DFT results

DFT (r2SCAN) run on NaNi4H8 (I-4m2), (001) surface, no spin (remark: perhaps lowered by a distortion) finished: surface energy per unit area = 0.5 J/m2
r2SCAN+U run on PbCr2TeO8 (#65) finished: G-modulus = 100 GPa, elastic modulus = 257 GPa